Simulation summary

Mg2HgZn2Te5 (space group #44) was studied in PET-MAD-S 1.6 (machine-learned potential), where its formation energy equals -0.7 eV/atom. AlB2PAs2 (space group #44) was studied in HSE, where its calculated bandgap equals 1.4 eV. Within HSE, Rb2TiBr4I2 (space group #12) is found to have a calculated bandgap of 2.3 eV. Within rev-vdW-DF2, neutral antisite Ag on the Sn sublattice (site 2 of 3) in AgSn5 (space group #69) (supercell size: 24 atoms) is found to have an electronic DOS in a window of about ±0.4 eV centered on the Fermi energy of 0.457 states/eV per atom. Within PBEsol+DMFT, substitutional Cu on the Mg site in huanzalaite (MgWO4) (25% Cu-doped) is found to have a largest long-lived d-shell local moment in the paramagnetic state of 0.932 μB and a maximum instantaneous local moment of a d shell of 0.981 μB. Within HSE, the ordered GeSe0.25Te0.75(110) surface (space group #13) (10.4-Å-thick slab) (remark: doubtful: the cells may differ in a second way, such as a distortion that only some of them made, so their differences needn't come from the stated change) is found to have a calculated bandgap of 1.3 eV. Substitutional C on the B site in La3Pt9ZnB2 (space group #164) (1 in every 4 substituted) was studied in HSE, where its substitution energy equals 2.3 eV. Within LDA, Br substituting for F (7-fold site) in SrAg6F8 (space group R-3) (1 in 16) is found to have a calculated max. energy gap near E_F of 0.663 eV and a calculated energy gap between occupied and unoccupied states of 0.663 eV. Substitutional Mn on the Cu site in YCuBC (space group #129) (1 in every 8 substituted) was studied in optB88-vdW, where its electronic DOS in a window of about ±0.4 eV centered on the Fermi energy equals 0.291 states/eV per atom. Within r²SCAN, the neutral O interstitial in Mn2Ni3Ge (space group #166) (supercell size: 24 atoms) is found to have a largest displacement magnitude among host-lattice atoms of 0.274 Å. Ti2PdPt (space group C2/m) was studied in PET-OMAD-S (machine-learned potential), where its highest Γ-point phonon frequency of the simulation cell equals 267.9 cm⁻¹ and its energy relative to the composition-weighted average of TiPt and TiPd in their Pmma forms equals -7.932 meV per atom. HfZn2Ga2 (space group #63) was studied in optPBE-vdW, where its electronic DOS in a window of about ±0.2 eV centered on the Fermi energy equals 0.329 states/eV per atom. VMnRuZn (space group #216) was studied in MACE-MPA-0 (machine-learned potential), where its v_L (polycrystal) equals 5.356 km/s, its speed of sound (shear waves, polycrystal) equals 2.732 km/s and its Debye temperature derived from elastic moduli equals 383.7 K. Within HISS, LiSb3O4Cl2 (space group #38) is found to have a calculated E_g^dir of 3.938 eV. Within GGA-PBEsol, the neutral P self-interstitial in In3AlPSb3 (space group #25) (32-atom host supercell, chemical potentials taken from the elemental phases) (remark: doubtful) is found to have a ΔE_f of 1.6 eV. The (10-10) surface of NiPo (space group P63/mmc) (7.2 Å film) was studied in HSE (remark: doubtful), where its workfunction equals 4.2 eV.